| Compound | Case | Method | Remark | ¹⁷O quadrupole coupling constant (C_Q) [MHz] |
|---|---|---|---|---|
| amorphous InGaZnO4 of low density (5.24 g/cm³) | O atom (bonded to 1 In and 2 Ga; 2.96 Å from the defect) at interstitial H (charge -1; as a hydroxyl; nearest metals Zn at 2.5 Å, Ga at 2.7 Å, In at 2.9 Å, Ga at 3.3 Å and Ga at 3.6 Å) | HSE06 on r2SCAN geometries | such values missed their lab check; a learned potential made the glass; metals trap two of the electrons, and in HSE06 such forms are almost never as stable as charge +1; includes a lasting rearrangement of the glass | 6.07 |